With PBEsol, we obtain for the (001) surface of LiO (Pnma) (12.3 Å film) an electron affinity of 2.4 eV.
With rVV10, we obtain for a nanosheet of Cl6 Hg1 Pt1 (No. 12) (3 monolayers) an electron affinity of 5.8 eV.
With r2SCAN+rVV10, we obtain for the point defect V$_{\mathrm{Pt}}^{0}$ in a sheet of Ac1 I1 Pt1 (cell size N$_{atoms}$ = 24) an electron affinity of 4.3 eV.
With HSE12, we obtain for the (11-20) facet of Bi1 K1 Te2 (No. 166) (6.8 Å thick film) an electron affinity of 3.4 eV.
With WC, we obtain for the (10-11) facet of Hf1 Mg1 O3 (No. 148) (13.1 Å thick film) an electron affinity of 2.3 eV.
With HSEsol, we obtain for the (1 1 0) facet of B1 In1 N2 (No. 122) (7.9 Å thick film) an electron affinity of 3.8 eV.
With LDA, we obtain for the (1 0 0) facet of Cd1 Hg4 S2 Se3 (No. 119) (8.5 Å thick film) an electron affinity of 4.8 eV.
With PBEsol, we obtain for the (0 0 1) facet of Rb2 Te5 (No. 12) (5.1 Å thick film) an electron affinity of 2.4 eV.
With SG4, we obtain for the (11-20) facet of P1 Rb1 Zn1 (No. 187) (12.2 Å thick film) an electron affinity of 2.0 eV.
Calculations on the (1 0 0) facet of Cu2 Se3 Si1 (No. 36) (17.2 Å thick film) with vdW-DF3-opt1 yield an electron affinity of 4.1 eV.
Calculations on the (11-20) facet of C4 Hf2 Si1 Ti1 (No. 156) (8.5 Å thick film) with r2SCAN yield an electron affinity of 2.7 eV.
Calculations on the (0 1 0) facet of Cu1 Ge1 N1 O1 (No. 26) (13.5 Å thick film) with PBEsol yield an electron affinity of 5.1 eV.
With TASK, we obtain for the (100) surface of Ca2CrN3 (P-1) (9.4 Å film) an electron affinity of 1.0 eV.
With mBEEF, we obtain for the (1 0 0) facet of Mg1 Pb1 S2 (No. 12) (22.5 Å thick film) an electron affinity of 2.9 eV.
With LDA, we obtain for a sheet of ZnRe2O8 (P-3m1) (1 layer) an electron affinity of 4.9 eV.
With HSE06, we obtain for the (0 1 0) facet of Ag1 I1 In2 Te3 (No. 8) (11.1 Å thick film) an electron affinity of 4.1 eV.